- amorphous Al2O3 on amorphous InGa3Zn2O8, Al atom (bonded to 5 O at 1.78 to 2.02 Å; 4.0 Å from the defect's centre; 0.1 Å into the amorphous InGa3Zn2O8 from the interface) at an O vacancy with added S (charge +6; 0.3 Å into the amorphous InGa3Zn2O8 from the interface) in a stack: HSE06 (remark: one small model of the interface; includes a wider rearrangement of the stack; an unsure alignment; atoms move off their sites; the passivant doesn't stay bonded at the defect) intrinsic-atomic-orbital (IAO) charge of Al (ground state) 1.29 e
- orthorhombic Hf₀.₅Zr₀.₅O₂(100) slab supported on non-crystalline SiO₂, added Al atom (bonded to 5 O at 1.77 to 2.02 Å; 1.5 Å into the orthorhombic Hf0.5Zr0.5O2 from the interface) at an O vacancy with 2 Al in place of Hf and Zr beside it (charge +2; 1.2 Å into the orthorhombic Hf0.5Zr0.5O2 from the interface) in a stack: HSE06 (remark: one small model of the interface; the alloy is an ordered stand-in) intrinsic-atomic-orbital (IAO) charge of Al (ground state) 1.25 e
- SiO₂ on polar Al₀.₂₅Ga₀.₇₅N surfaces, Al atom (bonded to 1 O at 1.81 Å and 3 N at 1.90 to 1.93 Å; bonded to the added O; 1.3 Å into the Al0.25Ga0.75N from the interface at the N face (000-1) of Al0.25Ga0.75N) at an N dangling bond (backed by two Al and one Ga) with O in place of the N (charge 0; 1.0 Å into the Al0.25Ga0.75N from the interface at the N face (000-1) of Al0.25Ga0.75N) in a stack: HSE06 (remark: one small model of the interface) intrinsic-atomic-orbital (IAO) charge of Al (ground state) 1.15 e